Computed values

crystal  symmetry  method  result  measured
Ni2PtF8  C2/m  r2SCAN+U shifted to the HSE06 gap  refractive index at long wavelengths 1.71; electronic permittivity 2.94; refractive index at 589 nm 1.75; birefringence at long wavelengths 0.097; birefringence at 589 nm 0.109; Abbe number 31  -
Al1 Bi1 Cu2 Se4  I-42m, No. 121  r2SCAN+rVV10 shifted to the HSE06 gap  refractive index at long wavelengths 2.97; electronic permittivity 8.82; refractive index at 589 nm 3.56; birefringence at long wavelengths 0.197; birefringence at 589 nm 0.494; onset of direct absorption at 1 per μm 1.71 eV  -
TlCdGaF6  Imma  r2SCAN shifted to the HSE06 gap  refractive index at long wavelengths 1.62; electronic permittivity 2.61; refractive index at 589 nm 1.64; birefringence at long wavelengths 0.003; birefringence at 589 nm 0.003; Abbe number 44  -
La2Mn2O3Se2  I4/mmm  r2SCAN shifted to the HSE06 gap  refractive index at long wavelengths 2.36; electronic permittivity 5.58; refractive index at 589 nm 2.47; birefringence at long wavelengths 0.079; birefringence at 589 nm 0.108; onset of direct absorption at 1 per μm 3.12 eV  -
Cl6 Cr1 Cs1 Cu1  C2, No. 5  r2SCAN+U+rVV10 shifted to the HSE06 gap  refractive index at long wavelengths 1.76; electronic permittivity 3.08; refractive index at 589 nm 1.80; birefringence at long wavelengths 0.105; birefringence at 589 nm 0.134; Abbe number 19  -
Au2 Cl1 N3 Sr6  P-3m1, No. 164  r2SCAN shifted to the HSE06 gap  refractive index at long wavelengths 2.72; electronic permittivity 7.39; refractive index at 589 nm 3.29; birefringence at long wavelengths 0.014; birefringence at 589 nm 0.431; onset of direct absorption at 1 per μm 1.31 eV  -
Mo3 S4 Se4 W1  P-6m2, No. 187  r2SCAN shifted to the HSE06 gap + spin-orbit coupling  refractive index at long wavelengths 3.55; electronic permittivity 12.6; refractive index at 589 nm 4.42; birefringence at long wavelengths 0.777; birefringence at 589 nm 1.488; onset of direct absorption at 1 per μm 1.72 eV  -
Ac1 B2 F10 H1  P21/m, No. 11  r2SCAN shifted to the HSE06 gap  refractive index at long wavelengths 1.38; electronic permittivity 1.91; refractive index at 589 nm 1.39; birefringence at long wavelengths 0.007; birefringence at 589 nm 0.007; Abbe number 130  -
Mo1 O7 P2  C2, No. 5  r2SCAN+U shifted to the HSE06 gap  refractive index at long wavelengths 1.86; electronic permittivity 3.47; refractive index at 589 nm 2.04; birefringence at long wavelengths 0.056; birefringence at 589 nm 0.169; onset of direct absorption at 1 per μm 2.07 eV  -
C13H14F2N6O2  P-1, No. 2  r2SCAN+rVV10 shifted to the HSE06 gap  refractive index at long wavelengths 1.68; electronic permittivity 2.82; refractive index at 589 nm 1.71; birefringence at long wavelengths 0.240; birefringence at 589 nm 0.259; Abbe number 34  -
orthorhombic CuGeO3  Pmma  r2SCAN+rVV10 shifted to the HSE06 gap  refractive index at long wavelengths 1.89; electronic permittivity 3.57; refractive index at 589 nm 1.94; birefringence at long wavelengths 0.156; birefringence at 589 nm 0.182; Abbe number 24  electronic permittivity = 3 (along y)
Bi1 Cs1 Rb2  Fm-3m, No. 225  r2SCAN shifted to the HSE06 gap + spin-orbit coupling  refractive index at long wavelengths 2.89; electronic permittivity 8.36; refractive index at 589 nm 3.28; onset of direct absorption at 1 per μm 0.72 eV; computed onset above band gap 0.18 eV; onset of direct absorption at 10 per μm 1.55 eV  -
alpha-cupric molybdate  -  r2SCAN shifted to the HSE06 gap  refractive index at long wavelengths 1.97; electronic permittivity 3.89; refractive index at 589 nm 2.02; birefringence at long wavelengths 0.069; birefringence at 589 nm 0.078; Abbe number 28  -
F7 K3 Si1  P4/mbm, No. 127  r2SCAN shifted to the HSE06 gap  refractive index at long wavelengths 1.39; electronic permittivity 1.94; refractive index at 589 nm 1.40; birefringence at long wavelengths 0.003; birefringence at 589 nm 0.003; Abbe number 130  -
Hg1 Mg2 Se5 Zn2  I-4m2, No. 119  r2SCAN+rVV10 shifted to the HSE06 gap  refractive index at long wavelengths 2.43; electronic permittivity 5.91; refractive index at 589 nm 2.74; birefringence at long wavelengths 0.002; birefringence at 589 nm 0.071; onset of direct absorption at 1 per μm 1.96 eV  -
Ge1 Rh1 Te1  P21/c, No. 14  r2SCAN shifted to the HSE06 gap  refractive index at long wavelengths 4.56; electronic permittivity 20.8; refractive index at 589 nm 4.82; birefringence at long wavelengths 0.684; birefringence at 589 nm 0.922; onset of direct absorption at 1 per μm 1.03 eV  -
Ce2 Np1 Rb3 S6  C2/m, No. 12  r2SCAN+rVV10 shifted to the HSE06 gap  refractive index at long wavelengths 2.13; electronic permittivity 4.55; refractive index at 589 nm 2.29; birefringence at long wavelengths 0.182; birefringence at 589 nm 0.295; onset of direct absorption at 1 per μm 2.30 eV  -
(C6H6O2)(C10H2N4)  P-1, No. 2  r2SCAN+rVV10 shifted to the HSE06 gap  refractive index at long wavelengths 1.95; electronic permittivity 3.79; birefringence at long wavelengths 0.504; birefringence at 589 nm 2.057; onset of direct absorption at 1 per μm 1.67 eV; computed onset above band gap 0.14 eV  -
Cd1 Ga4 Ni1 O8  R3m, No. 160  r2SCAN+U shifted to the HSE06 gap  refractive index at long wavelengths 1.95; electronic permittivity 3.81; refractive index at 589 nm 2.00; birefringence at long wavelengths 0.005; birefringence at 589 nm 0.007; onset of direct absorption at 1 per μm 3.19 eV  -
Br8 Cr1 Fe2  Cm, No. 8  r2SCAN+U+rVV10 shifted to the HSE06 gap  refractive index at long wavelengths 2.18; electronic permittivity 4.75; refractive index at 589 nm 2.29; birefringence at long wavelengths 0.249; birefringence at 589 nm 0.595; onset of direct absorption at 1 per μm 1.50 eV  -
AgCrZrS4  P2/m  r2SCAN shifted to the HSE06 gap  refractive index at long wavelengths 3.02; electronic permittivity 9.12; refractive index at 589 nm 3.71; birefringence at long wavelengths 0.218; birefringence at 589 nm 0.429; onset of direct absorption at 1 per μm 1.50 eV  -
Au5 Er2 F21  P-1, No. 2  r2SCAN shifted to the HSE06 gap  refractive index at long wavelengths 1.67; electronic permittivity 2.80; refractive index at 589 nm 1.70; birefringence at long wavelengths 0.073; birefringence at 589 nm 0.079; Abbe number 37  -
Cs1 Na3 O12 Pa4  Im-3, No. 204  r2SCAN shifted to the HSE06 gap + spin-orbit coupling  refractive index at long wavelengths 1.96; electronic permittivity 3.83; refractive index at 589 nm 2.00; Abbe number 35; onset of direct absorption at 1 per μm 4.92 eV; computed onset above band gap 0.53 eV  -
NaTmMgCl6  P-31c  r2SCAN+rVV10 shifted to the HSE06 gap  refractive index at long wavelengths 1.70; electronic permittivity 2.89; refractive index at 589 nm 1.72; birefringence at long wavelengths 0.020; birefringence at 589 nm 0.021; Abbe number 46  -